Simulation summary

DFT (PBEsol) gives Co<sub>3</sub>CuPtNi<sub>3</sub> (space group Fmmm) a DOS within ~0.4 eV of E<sub>F</sub> of 1.281 states/eV per atom, a spin polarization P close to the Fermi level of -66.26 % and a largest single-site spin moment (m<sub>max</sub>) of 1.710 μB.
DFT (PBEsol) gives Sn3Si3C4Ge2 (space group P3m1) a DOS within ~0.4 eV of E<sub>F</sub> of 0.137 states/eV per atom.
r2SCAN meta-GGA predicts that Ca<sub>2</sub>SiTe<sub>4</sub> (space group Imma) (Imma-type order, 62% pairs of dissimilar atoms) has a DOS within ~0.4 eV of E<sub>F</sub> of 0.276 states/eV per atom.
BEEF-vdW gives CuGeP<sub>2</sub> (space group Cm) a DOS within ~0.4 eV of E<sub>F</sub> of 0.315 states/eV per atom.
r2SCAN meta-GGA predicts that CoAu<sub>2</sub>In (space group Pmmm) (remark: doubtful: it relaxed to a cell whose proportions differ from the given one's by over 8%) has a DOS within ~0.4 eV of E<sub>F</sub> of 0.382 states/eV per atom, a Voigt–Reuss–Hill shear modulus of 27.40 GPa, an E<sub>VRH</sub> of 76.62 GPa, a frequency of the highest optical mode at Γ in the computed cell of 160.0 cm⁻¹, a largest single-site spin moment (m<sub>max</sub>) of 1.938 μB and a μ<sub>orb</sub> of the most magnetic element of 0.067 μB.
r2SCAN meta-GGA predicts that Ca3La6BC2Ge3 (space group C2/m) has a DOS within ~0.4 eV of E<sub>F</sub> of 0.422 states/eV per atom.
DFT-LDA predicts that W5Se8Te2 (space group P3m1) has a DOS within ~0.4 eV of E<sub>F</sub> of 0.445 states/eV per atom.
optB88-vdW predicts that Sr3NiAs2O9 (space group P-3m1) (on the lattice of Sr3NiSb2O9) has a DOS within ~0.4 eV of E<sub>F</sub> of 0.489 states/eV per atom, a spin polarization P close to the Fermi level of -39.18 % and a largest single-site spin moment (m<sub>max</sub>) of 1.567 μB.
DFT (PBEsol) predicts that Ti<sub>7</sub>P<sub>3</sub> (space group P6<sub>3</sub>mc) has a DOS within ~0.4 eV of E<sub>F</sub> of 0.951 states/eV per atom.
HSEsol gives HfTiZr<sub>2</sub>Ta<sub>4</sub>Ge<sub>4</sub> (space group P4mm) a DOS within ~0.4 eV of E<sub>F</sub> of 0.363 states/eV per atom.
optB86b-vdW gives MnPd (space group P4/mmm) (uniaxial strain ε = +1.5% along [001]) a DOS within ~0.4 eV of E<sub>F</sub> of 0.559 states/eV per atom, a largest single-site spin moment (m<sub>max</sub>) of 3.643 μB, a strain energy per atom of 1.053 meV/atom and a σ (uniaxial, tension positive) of 1.705 GPa. Experiment gives unstrained MnPd (CuAuI type, P4/mmm) an ordered moment of 4.4 μB (for Mn, 298 K, neutron diffraction).
v2-sregTM gives InSb (space group Pmna) (+3% uniaxial strain along [001]) a DOS within ~0.4 eV of E<sub>F</sub> of 0.548 states/eV per atom.